Calculated properties

Ir2CuPd (F222) by GGA-PBEsol (remark: doubtful) => ΔH_mix relative to IrCu (I41/amd) and IrPd (I41/amd) -28.81 meV/atom